crystal & symmetry & system & functional & remark & conduction-band effective mass [m_e] & experiment \\
\hline
YNbO4 & P-4m2 & - & PBE & doubtful & 0.65 & - \\
cotunnite (plumbous chloride) & Pnma, #62 & (010) biaxial strain, ε = +2.4% & PBEsol & doubtful: the k-points may have missed a band edge, or a crossing of bands & 0.88 & - \\
SiGe5N8 & Pm & - & PBEsol & - & 0.29 & - \\
Na2La2O3Se & Imm2 & - & PBE & - & 0.44 & - \\
ordered W$_{0.75}$Mo$_{0.25}$Se$_{2}$ & Imm2, #44 & -4.5% biaxial strain in (010), no Poisson relaxation & PBE+D3(BJ) & doubtful & 0.34 & - \\
CaIn$_{2}$O$_{6}$Zr & R32, #155 & lattice fixed to that of PbIn$_{2}$ZrO$_{6}$ & PBE & - & 0.45 & - \\
HfSSe & Pm, #6 & (001) biaxial strain, ε = -0.5% & PBE+D3(BJ) & doubtful: the gap is so narrow that the bands may be inverted & 0.43 & - \\
rutile titanium(IV) oxide & P4$_{2}$/mnm, #136 & +3% [001]/[100] shear strain & GFN1-xTB (tight binding) & - & 1.15 & unstrained TiO2 (anatase, I41/amd): electron mass = 1 m_e (single crystal) \\
Al$_{2}$LaO$_{6}$Sc & P$\bar{3}$m1, #164 & - & PBE & - & 0.41 & - \\
MoSSeTe$_{2}$W & P3m1, #156 & - & rev-vdW-DF2 & doubtful & 0.54 & - \\
anatase-type tin(IV) oxide & - & -4.5% biaxial strain in (100), no Poisson relaxation & PBE & - & 0.27 & unstrained SnO2 (P42/mnm): electron mass = 0.3 m_e (density-of-states) \\
Li4SiCS6 & C2 & - & PBE & - & 1.20 & - \\
HfO$_{6}$SnSr$_{2}$ & I4/m, #87 & - & r²SCAN & - & 0.39 & - \\
Ba2ZrSnO6 & P4/mmm & +2.4% biaxial strain in the (001) plane & PBE & - & 0.31 & - \\
AlAs$_{4}$BGa$_{2}$ & Pm, #6 & - & MS2 & - & 0.21 & - \\
S$_{3}$SeSnZr & P3m1, #156 & - & PBE+D3(BJ) & - & 0.44 & - \\